{"formula": "orthorhombic BaCl2", "sg": "Pnma", "case": "(010) surface, 9.4 Å film", "xc": "DFT-LDA", "computed bandgap energy [eV]": 4.79}
{"formula": "AuSbS2", "sg": "P4mm", "xc": "PBE+D3(BJ)", "unit cell dimension a [angstrom]": 4.888, "c lattice constant [angstrom]": 3.603, "crystal density [g/cm^3]": 7.384, "nearest-neighbor distance averaged over all atoms [angstrom]": 2.512, "average interlayer distance d [angstrom]": 3.603}